When gaseous Ni(OH)(iPr-amd) (name: (N,N'-diisopropylacetamidinato)(hydroxo)nickel) is calculated with ωB97X-D3(BJ), the Ni–O interatomic distance is 1.772 Å, the center-to-ligand d_min(Ni–N) is 1.912 Å, the longest Ni–N distance from the central atom to a ligand is 2.066 Å, the N–Ni–N angle is 67 °, the minimum bond angle θ(N–Ni–O) is 122 ° and the largest N–Ni–O bond angle is 171 °.